Computed values

formula, system, functional, remark, equilibrium charge state for EF = E_VBM of 4H-SiC [e], lowest-formation-energy charge state at the 4H-SiC conduction band minimum [e]
O on C's site near the interface of nitrided SiO2 on the polar faces of 4H-SiC, "3.3 Å deep on the 4H-SiC side of interface 1, nitrided SiO2/Si-face 4H-SiC(0001)", TASK, one site in one model; shallow levels aren't counted, 2, 0.00